Computed values

We ran r²SCAN+rVV10 and r²SCAN on Lu2CCl2 (space group No. 166) and found that its polaron mass for holes is 4.8 m_e.